DFT results

With OFR2, we obtain for the (11-20) surface of V4AlC2P (space group P-6m2) (7.4 Å film) (remark: doubtful: it includes the strain energy of another functional's geometry) a surface energy of 2.8 J/m2.

With MS-PBEl, we obtain for Li_{Ge} in hexagonal-diamond Ge (space group No. 194) (doped with 3.12% lithium) a calculated gap between filled and empty levels of 0.000 eV.

With PBEsol, we obtain for Al5Ni2Co2Ru (space group No. 8) (remark: doubtful: it relaxed to a cell whose proportions differ from the given one's by over 8%) a density of states within about 0.2 eV of the Fermi level of 0.468 states/eV per atom, a spin polarisation near the Fermi level of 2.93 % and a largest spin moment on one atom of 0.641 μB.

With HSE06, we obtain for neutral V_{Y} (8-fold site) in AuRh3Y4 (space group No. 123) (supercell size: 32 atoms) a density of states within about 0.4 eV of the Fermi level of 0.440 states/eV per atom.

Calculations on the (010) surface of Sn5HgSe6 (space group C2/m) (18.8 Å film) with LDA (remark: doubtful: it includes the strain energy of another functional's geometry) yield a surface energy of 0.6 J/m2.

With HSEsol, we obtain for Zn2Ca2SiGe (space group No. 187) a calculated band gap of 0.0 eV.

Calculations on neutral V_{Fe} in Ir2FeW (space group No. 123) (32-atom supercell, referenced to the pure elements) with PBEsol yield a defect formation energy of 2.7 eV.

Calculations on Pd6La2P (space group No. 166) with r2SCAN yield an energy of formation of -0.9 eV/atom.

Calculations on the (110) surface of WMn2Si (space group Fm-3m) (10.1 Å film) with HSE06 yield a net moment of 0.5 μB/atom.

With vdW-DF2, we obtain for Si_{P} in ordered AlP0.125As0.875 (space group No. 146) (1 out of 4) a calculated widest gap near the Fermi level of 0.500 eV and a calculated gap between filled and empty levels of 0.000 eV.

With PBEsol, we obtain for Ga2Ta4N(100) (space group No. 55) (7.2 Å thin film) a work function of 4.5 eV.

With PBEsol, we obtain for neutral Ni_{Ge} (9-fold site) in Ni4TiHf2Ge4 (space group No. 71) (supercell size: 33 atoms) a density of states within about 0.4 eV of the Fermi level of 0.556 states/eV per atom.